First-principles data

## amorphous mixed oxide of indium, gallium and zinc in the atomic proportions 1:4:1, Ga atom (with a share of the trapped electrons; neighbours O at 1.86, 1.91 and 2.05 Å; nearest metal Zn at 2.39 Å; 3.89 Å from the defect) at an O vacancy holding one H (charge -1; as H on metal; the missing O was bonded to 1 In, 1 Ga and 2 Zn; nearest metals Zn at 1.9 Å, Zn at 2.0 Å, Ga at 2.2 Å, In at 2.2 Å and Ga at 3.4 Å)
LAK on r2SCAN geometries results
remark: such values missed their lab check; a learned potential made the glass; metals trap two of the electrons, and in HSE06 such forms are almost never as stable as charge +1; includes a lasting rearrangement of the glass
quadrupole coupling C_Q of ⁷¹Ga: 25.4 MHz
field-gradient asymmetry η: 0.83

## Ge(111):H (1 H per top Ge), etch step (*Ge)GeH2(OH) + HF(g) + H2O(g) → *GeH + GeH2F(OH)(g) + H2O(g) (HF breaking the last Ge-Ge back bond, with H2O as the proton's relay), 1.25 nm² cell
HSE06-D3(BJ)//r2SCAN+rVV10 results
remark: its k-points omit Γ, so the gap may be too wide
calculated gap of the thin slab with its surface states (before the step): 1.82 eV
highest occupied level of the slab (before the step, relative to vacuum): -5.07 eV
lowest unoccupied level of the slab (before the step, relative to vacuum): -3.25 eV
calculated gap of the thin slab with its surface states (after the step, with any gaseous product gone): 1.82 eV
highest occupied level of the slab (after the step, with any gaseous product gone, relative to vacuum): -4.87 eV
lowest unoccupied level of the slab (after the step, with any gaseous product gone, relative to vacuum): -3.05 eV

## post-reactive complex for WH3Cl2 + SiH4 → WH4Cl + SiH3Cl (ligand exchange, gas phase), doublet
ωB97X-D3(BJ) results
Si-Cl distance (bond that the reaction forms): 2.07 Å
Si-Cl Mayer bond order (bond that the reaction forms): 1.10

## the reaction Al(N(CH3)2)F2* → AlF2* + N(CH3)2* on Al/Ru-terminated RuAl(110)
optB88-vdW//rev-vdW-DF2 results
remark: this method puts whole depositions too far uphill
reaction energy (each species adsorbed separately): 0.53 eV

## CH3CHI adsorbed on Ru(0001) precovered with 1.3 dmbd per nm², 1.59 nm² cell, dmbd: 2,3-dimethylbutadiene
rev-vdW-DF2 results
shortest bond from adsorbate H to surface Ru: 1.95 Å
shortest bond from adsorbate I to surface Ru: 2.75 Å
longest C-H bond length within the adsorbate: 1.23 Å
C-C bond length within the adsorbate: 1.43 Å
C-I bond length within the adsorbate: 2.14 Å

## HfSiO4 [I41/amd], La on Hf's site next to La on Hf's site, charge -1, spin 1/2, about C2h symmetry, nucleus: O with 1 Si at 1.61 Å, 1 Hf at 2.16 Å and 1 La at 2.27 Å, 4.18 Å from the atom with the most spin, mean of 2 alike
HSE06 results
principal ¹⁷O hyperfine value (smallest in size): 0.72 MHz
principal ¹⁷O hyperfine value (middle in size): 0.74 MHz
principal ¹⁷O hyperfine value (largest in size): -24.8 MHz
core-polarization part of the isotropic ¹⁷O hyperfine coupling: 7.20 MHz

## amorphous mixed oxide of indium, gallium and zinc in the atomic proportions 5:1:6, In atom (bonded to 5 O; 4.00 Å from the defect) at an O vacancy with one H 2.5 Å away (charge -1; as H on metal; the missing O was bonded to 3 In; the metals nearest to the vacant site are In at 1.9 Å, In at 2.2 Å, In at 2.4 Å, In at 2.5 Å and Ga at 3.6 Å)
r2SCAN results
remark: such values missed their lab check, which had only other elements; a learned potential made the glass; it may ionize in a larger cell; metals trap two of the electrons, and in HSE06 such forms are almost never as stable as charge +1; includes a lasting rearrangement of the glass
quadrupole coupling C_Q of ¹¹⁵In: -176 MHz
field-gradient asymmetry η: 0.59

## alpha-gallium nitride, Sn_Ga-F_i complex, in its lowest form at each charge
HSE06 results
remark: not checked against measurements
lowest principal value of the elastic dipole (positive if it expands the crystal) (charge +1, Fermi level at the valence band top): 17.9 eV
middle principal value of the elastic dipole (positive if it expands the crystal) (charge +1, Fermi level at the valence band top): 20.2 eV
highest principal value of the elastic dipole (positive if it expands the crystal) (charge +1, Fermi level at the valence band top): 25.9 eV

## InP(001)-(2×2), H-covered, reaction Zn(CH3)2(g) + H* → ZnCH3* + CH4(g) (exchange with a surface group; the molecule's C atom bonds to the surface group's H atom, and the rest of the molecule stays on the surface) at a surface P atom, one H on each dimer, 1.39 nm² cell
ωB97M-V//r2SCAN+rVV10 results
remark: not checked against measurements
activation barrier (from the adsorbed state): 1.28 eV
transition-state energy (relative to the separated reactants): 0.67 eV
reverse barrier (from the adsorbed products): 1.93 eV
overall barrier (largest rise from any state to a later one, desorption included): 1.28 eV

## clean amorphous Al2O3 surface, ligand transfer O* + COF2 → O-COF* + F*, which hands F to a top Al atom (originally bonded to 3 O), 1.11 nm² cell
r2SCAN+rVV10 results
remark: one patch of a glass that a learned potential made; the saddle covers only a later part of the step
zero-point correction to the activation barrier (from the adsorbed state): -0.02 eV
zero-point correction to the transition-state energy (relative to the separated reactants): 0.04 eV

## reaction H2* → 2 H* on Si-terminated PtSi(011) (axes b < a < c) precovered with 11.4 F per nm², 1.58 nm² cell
optB88-vdW//rev-vdW-DF2 results
remark: the same calculation in rev-vdW-DF2 missed its lab check on clean surfaces' barriers; the layer has a lower arrangement that the search missed; the surface itself rearranges; counts from the reactant's rearranged layer; the search may have missed a lower arrangement of the layer; may include a further rebuilding of the surface; the layer is metastable
energy of the transition state relative to the gas-phase reactant: 1.47 eV

## (111) face of bare aluminum, ordered monolayer of the phosphonic acid C6H6F9O3P (R-PO(OH)2 → RPO3H* + ½ H2, R = 1H,1H,2H,2H-perfluorohexyl), 2.42 molecules per nm², 1 per cell
r2SCAN+rVV10 on rev-vdW-DF2 geometries results
remark: not checked against measurements; a thicker slab binds a little more weakly
reaction energy per molecule (from the uncoated surface and the gas, negative if favourable): -2.88 eV

## amorphous ternary oxide containing indium and zinc in a mole ratio of 1 to 2, O atom (neighbours Zn at 1.95 Å (which has 4 O), Zn at 1.96 Å (4 O), In at 2.09 Å (5 O), Zn at 2.14 Å (4 O)), defect-free, quenched sample 7, 1 eV broadening, energy scale calibrated to ZnO's measured peak
LAK with a full core hole on r2SCAN geometries results
remark: not checked against measurements; a learned potential made the glass
peak cross-section of the O K-edge absorption (1st of 3 peaks): 0.90 Mb
peak cross-section of the O K-edge absorption (2nd of 3 peaks): 0.86 Mb
peak cross-section of the O K-edge absorption (3rd of 3 peaks): 0.86 Mb

## freestanding (10-10)-oriented film of wurtzite AlN (P63mc, 6 cation layers thick), 3×2 cell, bare, doped with 1 La for Al per 92 Å² cell, dopants in the middle layers
r2SCAN+rVV10 results
remark: not checked against measurements; the k-mesh can miss a band edge
ionisation energy (face with the higher vacuum level): 5.75 eV
ionisation energy (face with the lower vacuum level): 5.64 eV
electron affinity (face with the higher vacuum level): 2.71 eV
electron affinity (face with the lower vacuum level): 2.60 eV
calculated band gap (counting any surface states): 3.05 eV

## reconstructed amorphous SiO2 with OH, recoil ejection of Si(OH) from the surface, kick along the outward normal to the group Si(OH) as a whole, which has 3 Si-O bonds to the surface and whose Si lies 1.69 Å below the highest atom, 1.45 nm² cell at 0 K
r2SCAN molecular dynamics results
remark: not checked against measurements; a weaker kick sends it skimming sideways, and might free it in the end; a learned potential made the glass; the threshold for a recoil of one of its atoms alone could be quite different
threshold recoil energy: 25.0 eV
ratio of the threshold recoil energy to the frozen-atom removal energy: 1.60

## amorphous InGaZnO4 (cooled at 3 K/ps), O atom (bonded to 3 Ga at 1.82 to 2.01 Å), defect-free, quenched sample 6
LAK on r2SCAN geometries results
remark: such values missed their lab check; a learned potential made the glass
quadrupole coupling C_Q of ¹⁷O: 4.47 MHz

## interstitial O near the interface of SiO2 on Si0.75Ge0.25(001) strained to Si, 0.8 Å into the Si0.75Ge0.25 from interface 2, bonded to 2 Si at charge 0, bonded to 2 Si at charge -2
HSE06 results
remark: one site in one model; one charge is only metastable; its rebonding leaves an atom further out short of a bond; this method missed its lab check; includes rebonding
mass-weighted displacement ΔQ between the charge states (0/-1): 13.4 amu^½ Å

## hexagonal Os (osmium) [#194], Sn_Os
optB86b-vdW on r2SCAN geometries results
remark: not checked against measurements
solution energy (against bulk Sn): 1.95 eV

## reaction Al(N(CH3)2)2(acac)* → Al(N(CH3)2)(acac)* + N(CH3)2* on Al/Cu-terminated θ-CuAl2(101), acac: acetylacetonate
optB88-vdW//rev-vdW-DF2 results
remark: the same calculation in rev-vdW-DF2 missed its lab check
activation barrier from the adsorbed reactant: 0.15 eV
energy of the transition state relative to the gas-phase reactant: -2.12 eV

## water attack on Si(OH)3-F with Si–F bond rupture in aqueous media, 1 further explicit water, in pure water, associative path
LC-ωPBE-D3(BJ)/SMD//B3LYP-D4 results
remark: this method missed its lab check; the change with temperature is unreliable
log10 of the Eyring rate per bond in s⁻¹ (80 °C, in pure water): -2.8
log10 of the Eyring rate per bond in s⁻¹ (160 °C, in pure water): -1.4

## Ti(cyclo[CCHCHCHCH]) on Ti5Si3(0001) (Ti/Si-terminated)
optB88-vdW//rev-vdW-DF2 results
remark: the same calculation in rev-vdW-DF2 missed its lab check; the program warned about an electronic state
formation energy (against Ti(s), CH4(g) and H2(g)): 3.93 eV

## otherwise H-passivated 3C-SiC(001)-2×1, reaction H(g) + CH3* → CH4(g) (abstraction by a radical) at a surface Si atom, a neighbouring Si bears H, 1.52 nm² cell
transition-state theory on rev-vdW-DF2//r2SCAN+rVV10 results
remark: r2SCAN+rVV10 missed its lab check on barriers; a higher saddle may lie on the way; the surface has already gained unpaired spins
log10 of the rate constant of crossing the barrier in s⁻¹ (from the adsorbed state, 1100 °C): 9.5
log10 of the rate constant of crossing the barrier in s⁻¹ (from the adsorbed state, 1350 °C): 10.2
log10 of the rate constant of crossing the barrier in s⁻¹ (from the adsorbed state, 1600 °C): 10.8

## reaction Si(CH3)(N(C(CH3)(NCH(CH3)2))(CH(CH3)2))* → SiN(C(CH3)(NCH(CH3)2))(CH(CH3)2)* + CH3* on Co(0001)
rev-vdW-DF2 results
remark: not checked against measurements
reaction energy (each species adsorbed separately): 0.22 eV

## clean anatase TiO2(101) surface, C atom (bonded to 3 H and Al; C-Al 1.95 Å) of intact adsorbed AlMe2Cl, coverage 0.86 per nm²
r2SCAN+rVV10 results
shortest bond length C-H: 1.09 Å
longest bond length C-H: 1.10 Å
height above the adsorbate-free surface's top heavy atom: 2.9 Å

## interstitial Sc atom in organosilicate glass (SiCOH) with one methyl per three Si atoms, charge +1, mean over cells
r2SCAN results
remark: the glass is a bond-switching model; a saddle is unconfirmed
Bader charge of Sc (at the transition state of migration): 1.72 e
net spin moment (at the transition state of migration): 0.0 μB
distance from Sc to its nearest atom (at the transition state of migration): 1.87 Å
strain energy of the glass (at the transition state of migration): 5.90 eV

## gaseous Ni(Me-amd)2⁻, doublet, anion of: bis(N,N'-dimethylacetamidinato)nickel
ωB97X-D3(BJ) results
shortest Ni-N distance (center to ligand): 1.988 Å
longest Ni-N distance (center to ligand): 2.390 Å
smallest N-Ni-N angle: 61 degrees
largest N-Ni-N angle: 180 degrees

## amorphous ternary oxide containing gallium and zinc in a mole ratio of 1 to 2, O atom (neighbours Ga at 1.85 Å (which has 3 O), Ga at 1.90 Å (4 O), Ga at 1.90 Å (4 O); 1.91 Å from the defect) at an O vacancy holding one H (charge +1; as H on metal; the missing O was bonded to 3 Ga; nearest metals Ga at 1.8 Å, Ga at 1.9 Å, Ga at 2.5 Å, Zn at 3.4 Å and Zn at 3.6 Å)
r2SCAN results
remark: not checked against measurements; a learned potential made the glass; includes a lasting rearrangement of the glass; without the cell's charged background, about 0.2 eV higher per unit of positive charge; with the core hole its sign may differ
initial-state O 1s binding-energy shift (relative to its element's mean in the defect-free film): 0.75 eV
initial-state O 1s binding-energy shift (relative to the same atom without the defect): 0.61 eV

## cubic ordered Mg0.75Cd0.25Te [#215], Cl_i, an ordered alloy, with the pure elements as reservoirs
rev-vdW-DF2 with HSE06 band edges results
remark: a lower state may be missing; not checked against measurements
formation energy with Fermi level in mid gap: -0.80 eV
most stable charge with Fermi level in mid gap: -1 e

## the gas-phase oxidative addition MoI4 + CH3OH → MoH(CH3O)I4
ωB97X-D3(BJ) results
remark: spin-contaminated
activation entropy at 298 K and 1 bar (from separated reactants, singlet path): -155.0 J/(mol K)
zero-point contribution to the activation enthalpy (from separated reactants, singlet path): -12.7 kJ/mol

## Si–N bond cleavage in SiF3-N(CH3)SiH3 (a cluster model of SiCN) by F⁻ in aqueous solution, 3 further explicit waters, etchant at 1 mol/L, associative path
LC-ωPBE-D3(BJ)/SMD//B3LYP-D4 results
remark: this method missed its lab check; ωB97M-V's Si-N barriers are far below those from measured etch rates
Gibbs energy barrier at 25 °C (largest rise from the reactants or any minimum reached first): 39.3 kJ/mol
log10 of the Eyring rate per bond in s⁻¹ (25 °C, 1 mol/L of etchant): 5.9

## surface step HCl_ads → Cl_ads + H_ads on NbSi2(10-12) (Si-terminated) with 3.9 SiCl per nm² preadsorbed, 1.53 nm² cell
optB88-vdW//rev-vdW-DF2 results
remark: the same calculation in rev-vdW-DF2 missed its lab check on clean surfaces' barriers; the clean surface's value is doubtful
energy of the transition state less that on the clean surface, both relative to the gas: 0.15 eV

## gaseous MoCl4(NH2), name: amidotetrachloromolybdenum
binary-encounter-Bethe (BEB) theory on Hartree-Fock orbitals with an ωB97M-V threshold results
remark: not checked against measurements; its ionization threshold is unsure
total electron-impact ionization cross section at 10 eV: 0.0433 Å²
total electron-impact ionization cross section at 12 eV: 0.210 Å²
total electron-impact ionization cross section at 15 eV: 1.90 Å²